Calculated properties

PBEsol gives Zr3TiVGe3 (P-31m, #162) a density of states within about 0.4 eV of the Fermi level of 0.602 states/eV per atom.
TM gives a neutral missing Nb atom (Va_Nb) (14-fold site) in Nb3VRu4 (P4/mmm, #123) (32-atom supercell) a density of states within about 0.4 eV of the Fermi level of 0.844 states/eV per atom.